First-principles data

[PBEsol] the asymmetric 52.2° grain boundary (5 -11 3)/(-5 -9 7) (Σ31) in fcc Ir (remark: not checked against measurements): GBE = 1.73 J m-2
[RPBE] twin boundary on (213̄4) in hcp Ti (remark: the same calculation in r2SCAN missed its lab check; the boundary is a wide layer): grain boundary formation energy = 0.739 J m-2